Simulation summary

formula & space group & functional & atomic volume [Å3/atom] \\
\hline
Au4Cu2Zn3 & C2/m & vdW-DF3-opt1 & 14.8 \\